Simulation summary

oxygen vacancy, amorphous InGaZnO4, 3 K/ps cooling, Fermi level at the conduction band minimum, against ½O2
functional: DD-PBE0
remark: a learned potential made the glass; not checked against measurements
sample-to-sample σ of the lowest-site formation energy plus long-range migration barrier, q = +2: 0.17 eV

O-site vacancy in 1:2 In:Zn amorphous oxide (cation atomic ratio), Fermi level at the conduction band minimum, against ½O2
functional: DFT-HSE06
remark: a learned potential made the glass; not checked against measurements
sample-to-sample σ of the lowest-site formation energy plus long-range migration barrier, q = +2: 0.32 eV

amorphous indium zinc oxide (In:Zn = 1:1 in atomic ratio) with interstitial hydrogen, Fermi level at the conduction band minimum, against ½H2
functional: HSE06 (relaxed in HSE06)
remark: a learned potential made the glass; the activation energy is too high, to judge by measurements
sample-to-sample σ of the lowest-site formation energy plus long-range migration barrier, q = +1: 0.09 eV

an O vacancy in amorphous In-Ga oxide (In:Ga = 2:1), Fermi level at the conduction band minimum, against ½O2
functional: DFT-r2SCAN
remark: a learned potential made the glass; not checked against measurements
sample-to-sample σ of the lowest-site formation energy plus long-range migration barrier, q = +2: 0.34 eV